First-principles data

## orthorhombic Ag2GeTe2S (space group Cmc2_1, #36), (100) surface plane
r2SCAN+rVV10 results
surface formation energy: 0.22 J/m2